{"formula": "Y4CuIr3 intermetallic", "sg": "Im-3m, cubic", "xc": "r²SCAN+rVV10", "density of states N(E) averaged over approximately E_F ± 0.4 eV [states/eV per atom]": 0.463}